DFT results

compound & theory & remark & harmonic free energy of adsorption at 10 Pa (200 °C) [eV] & harmonic free energy of adsorption at 10 Pa (300 °C) [eV] & harmonic free energy of adsorption at 10 Pa (400 °C) [eV] \\
\hline
HN(CH$_{3}$)$_{2}$/Cu(111) adsorption system & optB88-vdW//rev-vdW-DF2 & the same calculation in rev-vdW-DF2 missed its lab check on binding energies & 0.34 & 0.58 & 0.83 \\